## C_Si defect near the SiO2/4H-SiC interface, polar-face model 3, z = 3.2 Å on the 4H-SiC side of interface 1 (Si-face (0001) 4H-SiC against SiO2), bonded to 4 C atoms
HSE results
remark: one site in one model; this method missed its lab check; includes rebonding
vertical level above valence band of 4H-SiC (charge -1 to 0): 2.03 eV
relaxation energy after the vertical transition (charge -1 to 0): 0.91 eV
mass-weighted displacement ΔQ between the charge states (0/-1): 6.9 amu^½ Å